Within r2SCAN ΔSCF, an In atom (with a share of the trapped electrons; neighbours O at 2.10, 2.17 and 2.22 Å; nearest metal Ga at 2.57 Å; 5.11 Å from the defect) at an O vacancy holding one H (charge -1; as H on metal; the missing O was bonded to 1 In, 1 Ga and 2 Zn; nearest metals Zn at 1.9 Å, Zn at 2.1 Å, In at 2.7 Å, Ga at 2.7 Å and Zn at 3.1 Å) in amorphous InGaZnO$_4$ (a-InGaZnO$_4$) (remark: not checked against measurements; a learned potential made the glass; metals trap two of the electrons, and in HSE06 such forms are almost never as stable as charge +1; without the cell's charged background, about 0.2 eV higher per unit of positive charge) is found to have an In 3d binding energy relative to the average for indium in the defect-free film of -0.51 eV. the decomposition of surface-bound CCCCC to surface-bound CCC and C2 on silicon-terminated Mo$_3$Si(110) was studied in rev-vdW-DF2 (remark: not checked against measurements), where its reaction energy E$_{rxn}$, non-interacting separate adsorbates equals 0.59 eV. an antiparallel bilayer of PtSe2 in AbC AcB stacking (under a vertical pressure of 2 GPa, sites lettered from the bottom, anions in capitals) was studied in DFT (LDA) (remark: not checked against measurements), where its energy of the valence band top measured from the vacuum level above equals -4.994 eV and its conduction band minimum relative to the top vacuum level equals -4.688 eV. the gas-phase dissociative ionization e⁻ + Ru(acac)(CO) → Ru(CO) + acac⁺ (rearranged) + 2 e⁻ (acac: acetylacetonato) was studied in r2SCAN-D4//ωB97X-D3(BJ) (remark: not checked against measurements), where its thermodynamic energy threshold E$_{thr}$ at 0 K equals 12.31 eV. polar orthorhombic HfO$_2$ (space group Pca2_1) with 3.12% of the cations replaced by Ca and 6.25% by Nb (zero pressure, one Hf$_{29}$Nb$_2$CaO$_{64}$ SQS) was studied in DFT-HSE06 (remark: not checked against measurements), where its a-axis lattice parameter equals 5.249 Å, its lattice constant b equals 5.032 Å and its lattice parameter c equals 5.063 Å. Li on a lattice site (LiC) in cubic diamond (carbon) (ground-state structure at each charge state q) was studied in DFT-HSE06 (remark: the spin is unsure), where its (0/-1) charge transition level above the VBM at -1.5% hydrostatic volume change equals 2.348 eV, its (0/-1) charge transition level above the VBM at +1.5% hydrostatic volume change equals 2.366 eV, its (0/-1) transition level above the valence band maximum under -2% biaxial (001) in-plane strain, for the lowest-energy orientation equals 2.053 eV, its (0/-1) transition level above the valence band maximum under +2% biaxial (001) in-plane strain, for the lowest-energy orientation equals 2.055 eV, its (0/-1) charge transition level above the VBM at -1% strain under uniaxial stress along [110], most favorable defect orientation equals 2.281 eV and its (0/-1) charge transition level above the VBM at +1% strain under uniaxial stress along [110], most favorable defect orientation equals 2.244 eV. C incorporated on the O sublattice (CO) in monoclinic gallium oxide (threefold-coordinated O site with two tetrahedral Ga neighbors, neutral charge state, C relaxed off-center, defect concentration 1×10²⁰ cm⁻³) was studied in r2SCAN + T-matrix and Boltzmann transport (remark: this method missed its lab check), where its mean defect scattering rate of 1.5 THz phonons equals 0.99 ns⁻¹, its mean defect scattering rate of 2 THz phonons equals 4.9 ns⁻¹, its mean defect scattering rate of 3 THz phonons equals 15 ns⁻¹, its mean defect scattering rate of 4 THz phonons equals 65 ns⁻¹ and its mean defect scattering rate of 6 THz phonons equals 83 ns⁻¹. wurtzite AlN with Lu on 33.3% of the cation sites ((0001) film at +3% biaxial strain, one quasi-random Al32Lu16N48 cell, single domain) was studied in DFT (LDA) (remark: the same calculation in r2SCAN+rVV10 missed its lab check), where its d33,f (clamped film, out-of-plane) equals 19.28 pm/V. the reaction IrF6* + SiI3* → IrF5* + SiFI3* on Si-terminated IrSi(011) (axes b < a < c) was studied in optB88-vdW//rev-vdW-DF2 (remark: this method puts whole depositions too far uphill), where its reaction energy E$_{rxn}$, non-interacting separate adsorbates equals -1.01 eV. the (11$\bar{2}$0) 180° domain wall in wurtzite Ga$_{0.567}$Sc$_{0.433}$N (armchair-type inversion domain boundary, one disorder realization with 240 sites) was studied in r2SCAN on r2SCAN+rVV10 geometries (remark: not checked against measurements), where its domain wall formation energy (DWE) equals 210 mJ/m² and its mean E$_b$ for domain wall motion by one step, wall kept flat equals 141 mJ/m². (Lu, Ta)-codoped t-HfO$_2$ (P42/nmc) with dopants on 12.5% and 12.5% of cation sites, respectively (zero pressure, one Hf$_{24}$Lu$_4$Ta$_4$O$_{64}$ SQS) was studied in DFT-HSE06 (remark: not checked against measurements; the tetragonal cell is distorted, and is tetragonal only on average), where its min(a$_{pc}$, b$_{pc}$, c$_{pc}$) equals 5.081 Å, its b$_{pc}$ (a$_{pc}$ ≤ b$_{pc}$ ≤ c$_{pc}$) equals 5.093 Å and its largest pseudocubic lattice parameter equals 5.182 Å. The reaction OH* + PhSH → SPh* + H2O (PhSH = benzenethiol) on amorphous Al2O3 with 7.2 OH per nm² (1.11 nm² cell) was studied in ωB97M-V//r2SCAN+rVV10 (remark: r2SCAN+rVV10 missed its lab check on barriers; a lower path may exist; one patch of a glass that a learned potential made; the slab has a lower form), where its energy barrier with respect to the adsorbed state equals 0.84 eV and its ΔE‡ relative to the separated reactants equals -0.29 eV. Within DFT-r2SCAN, GaN (P63mc) at a doping level of 1.2×10²¹ cm⁻³ (2.78% substitution of N by Te) (ordered doping, neutral 3m-symmetry centers, lattice parameters constrained to those of the undoped r2SCAN crystal) (remark: not checked against measurements) is found to have an avg. NN bond length at the Te atom of 2.417 Å, a min. NN distance of Te of 2.408 Å, a max. Te NN distance of 2.443 Å, a distance of Te from the ideal lattice position of 0.09 Å and a mean radius R$_1$ of the replaced atom's first coordination shell in the dopant-free host of 1.948 Å. gaseous ZrCl3(OMe)⁻ (doublet, anion of: trichloro(methoxo)zirconium) was studied in ωB97X-D3(BJ), where its distance between the central Zr atom and a coordinating Cl atom equals 2.455 Å, its zirconium–oxygen distance equals 1.950 Å, its smallest Cl–Zr–Cl bond angle equals 97 deg, its maximum Cl-Zr-Cl angle equals 136 deg, its θ$_{min}$(Cl–Zr–O) equals 99 deg and its widest angle at zirconium between Zr–Cl and Zr–O bonds equals 137 deg. Within ωB97M-V/SMD//B3LYP-D4, the wet-etch step in which HCl in water breaks the In-O bond of the In$_2$O$_3$ cluster model InF$_2$(H$_2$O)-OIn(OH)$_2$(H$_2$O) (3 additional explicit water molecules, 1 M preassociated etchant, incoming ligand binds to the metal first) (remark: this method missed its lab check; includes the metal's uptake of water; the metal may hold too few waters; forms with a further bridge, which can be much lower, were left out) is found to have a ΔG of the reactant complex vs. separated reactants (25 °C) of -117.9 kJ mol⁻¹, a relative Gibbs energy of TS1 (In-Cl formation, 25 °C, separated reactants taken as zero) of -70.7 kJ mol⁻¹, a free energy at 25 °C of the intermediate with the bond unbroken and a new non-aqua ligand on the metal centre, relative to the isolated reactants of -128.6 kJ mol⁻¹, a Gibbs energy of the In–O cleavage transition state (TS2) at 25 °C measured from the reactants at infinite separation of -75.1 kJ mol⁻¹ and a Gibbs free energy of the product complex relative to the separated reactants at 25 °C of -81.8 kJ mol⁻¹. Within LC-ωPBE-D3(BJ)/SMD//B3LYP-D4, Si nitride Si-N scission by H$_2$SO$_4$ (Si(NH$_2$)$_3$-NH$_2$ cluster, aqueous phase) (extra explicit H2O: 3, etchant: 1 mol/L, preassociated, mechanism: associative) (remark: this method missed its lab check; the change with temperature is unreliable; ωB97M-V's Si-N barriers are far below those from measured etch rates) is found to have a log₁₀(k$_{TST}$/s⁻¹) per bond (80 °C, [preassociated etchant] = 1 M) of 5.9 and a log₁₀(k$_{TST}$/s⁻¹) per bond (160 °C, [preassociated etchant] = 1 M) of 7.5. B2 CuBe was studied in RPBE (remark: not checked against measurements), where its ballistic conductance per unit area across the (001) plane equals 1.11 ×10¹⁵ S/m², its ballistic conductance per unit area across the (110) plane equals 1.12 ×10¹⁵ S/m², its ballistic conductance per unit area across the (111) plane equals 1.19 ×10¹⁵ S/m² and its direction-averaged specific Sharvin conductance equals 1.14 ×10¹⁵ S/m². the silicon–rhenium neutral-atom pair in isolation (energies in the center-of-mass system, collision at zero impact parameter, lowest state found) was studied in scalar-relativistic ωB97M-V (remark: not checked against measurements), where its closest-approach distance at 300 eV equals 0.799 Å, its closest-approach distance at 1000 eV equals 0.565 Å and its closest-approach distance at 3000 eV equals 0.3956 Å. A C atom (bonded to O and 2 C, and to N of the surface) of intact adsorbed hexafluoroacetylacetone (enol) on β-Si3N4(0001) with 6.0 NH2 and 6.0 NH per nm² (coverage 0.67 per nm²) was studied in r2SCAN on r2SCAN+rVV10 geometries (remark: at best metastable, as a reacted form is lower), where its ground-state QTAIM charge of C equals 0.91 e, its Bader charge of C with the core hole (hole charge included) equals -0.16 e and its adsorbate's uptake of Bader electrons in response to core ionisation (overstates the charge transfer) equals 0.50. Within rev-vdW-DF2, CCHC* dissociation into CHC* and C* on Rh(211) is found to have a d(C–C) at the saddle point for the bond being cleaved of 1.80 Å, an imaginary frequency of the transition state (magnitude, rigid slab) of 344 1/cm, a q$_{Bader}$(ads) at the TS of -0.82 e and a ZPE correction to the forward barrier of -0.07 eV. the gas-phase dissociation SiOF → SiF + O was studied in CCSD(T)//ωB97X-D3(BJ) (remark: not checked against measurements), where its bond dissociation energy at 0 K equals 5.62 eV. the reaction Ti(CH3)2(Cp)* → Ti(CH3)2* + (Cp)* on Al-terminated Al3Ti(110) was studied in harmonic transition-state theory on optB88-vdW//rev-vdW-DF2 (remark: the same calculation in rev-vdW-DF2 missed its lab check on barriers; only an estimate, as no saddle converged), where its log10(k$_f$/s⁻¹) at 200 °C equals 0.7, its log10(k$_f$/s⁻¹) at 300 °C equals 2.8, its log10(k$_f$/s⁻¹) at 400 °C equals 4.3 and its log10 of the site-normalized backward rate constant in s⁻¹ at unit coverages, 300 °C equals 6.0. MoOBr(ads) → MoBr(ads) + O(ads) on tetragonal MoSi$_2$(112) (Si termination, O precoverage 12.1 nm⁻²) (surface cell area 1.24 nm²) was studied in optB88-vdW//rev-vdW-DF2 (remark: the same calculation in rev-vdW-DF2 missed its lab check on clean surfaces' barriers; the surface itself rearranges; the layer rearranges into a higher form than its reference, and a lower one may exist; the layer has a lower arrangement that the search missed; the barrier may be too high, as the path starts above the reactants' lowest state; may include a further rebuilding of the surface), where its reaction barrier measured from the adsorbed reactant equals 2.50 eV. Within DFT-HSE06, CaAu$_2$Si$_2$ (I4/mmm, No. 139) (r2SCAN-optimized geometry) is found to have a ballistic conductance per unit area across the (001) plane of 0.541 ×10¹⁵ S/m², a ballistic conductance per unit area across the (100) plane of 0.484 ×10¹⁵ S/m², a ballistic conductance per unit area across the (110) plane of 0.471 ×10¹⁵ S/m², a ballistic conductance per unit area across the (101) plane of 0.491 ×10¹⁵ S/m² and a ballistic conductance per unit area across the (111) plane of 0.474 ×10¹⁵ S/m². polar orthorhombic HfO$_2$ (space group Pca2_1) with 3.12% of the cations replaced by Sc and 3.12% by Ta (zero stress, single Hf$_{30}$ScTaO$_{64}$ SQS, single domain, axis 1 ∥ long axis, axis 3 ∥ P (fluorite reference)) was studied in DFT-r2SCAN (remark: not checked against measurements), where its C$_{11}$ equals 382 GPa, its C$_{22}$ equals 415 GPa, its C$_{33}$ equals 408 GPa, its C$_{23}$ equals 132 GPa, its C$_{13}$ equals 109 GPa and its C$_{12}$ equals 145 GPa. the reaction TaF5* + SiI3* → TaF4* + SiFI3* on Si-terminated TaSi2(10-12) was studied in rev-vdW-DF2 (remark: this method puts whole depositions too far uphill), where its reaction energy E$_{rxn}$, non-interacting separate adsorbates equals 0.54 eV. decomposition of surface-bound SiC into carbon and Si adatoms on Ru(10$\bar{1}$5) was studied in optB88-vdW//rev-vdW-DF2 (remark: the same calculation in rev-vdW-DF2 missed its lab check), where its reaction barrier measured from the adsorbed reactant equals 0.13 eV. Within rev-vdW-DF2, HCl adsorbed on Al-terminated Al3Ta(110) (remark: this method missed its lab check on binding energies) is found to have a free energy of adsorption with harmonic vibrational contributions at 200 °C and 10 Pa of 0.67 eV, a free energy of adsorption with harmonic vibrational contributions at 300 °C and 10 Pa of 0.86 eV and a free energy of adsorption with harmonic vibrational contributions at 400 °C and 10 Pa of 1.04 eV. the unimolecular decomposition ZrCl$_4$(PH$_3$)⁻ → Cl⁻ + ZrCl$_3$(PH$_3$) in vacuum was studied in ωB97M-V//ωB97X-D3(BJ) (remark: not checked against measurements), where its fragmentation energy at 0 K equals 2.69 eV. Y incorporated on the Ti sublattice (YTi) in tetragonal strontium titanate (I4/mcm, No. 140) (charge -1, atom: O with 1 Ti at 1.85 Å, 1 Y at 2.14 Å and 4 Sr at 2.55 to 3.13 Å, 2.1 Å from the defect) was studied in r2SCAN ΔSCF (remark: such values missed their lab check), where its O 1s XPS chemical shift vs. the equivalent site in the defect-free crystal equals -0.06 eV, its ΔE$_B$(O 1s) relative to the perfect-crystal O site average equals -0.05 eV, its initial-state contribution to the O 1s core-level shift relative to the same site in the perfect crystal equals -0.23 eV and its final-state relaxation contribution to the O 1s BE shift from the perfect-lattice value at the same site equals 0.17 eV. An O atom (of a hydroxyl; neighbours In at 2.08 Å (which has 4 O), In at 2.14 Å (6 O); H at 1.025 Å; 1.03 Å from the defect) at an O vacancy holding two H (charge +2; as one H on metal and a hydroxyl; the missing O was bonded to 3 In and 1 Ga; nearest metals In at 2.1 Å, Ga at 2.1 Å, In at 2.4 Å, In at 2.6 Å and In at 3.3 Å) in amorphous In-Ga-O with In:Ga = 2:1 was studied in DFT-r2SCAN (remark: not checked against measurements; a learned potential made the glass; without the cell's charged background, about 0.2 eV higher per unit of positive charge; with the core hole its sign may differ), where its O 1s binding energy shift in the initial-state approximation, relative to the O mean in the pristine film equals 0.59 eV and its initial-state O 1s core-level shift (CLS) from the same atom's binding energy in the pristine structure equals 1.15 eV. Within B2GP-PLYP-D3(BJ)//ωB97X-D3(BJ), the gas-phase dissociative ionization e⁻ + SiH3(hfac) → SiH3 + hfac⁺ (rearranged) + 2 e⁻ (hfac: hexafluoroacetylacetonato) (remark: not checked against measurements) is found to have a thermodynamic energy threshold E$_{thr}$ at 0 K of 14.24 eV.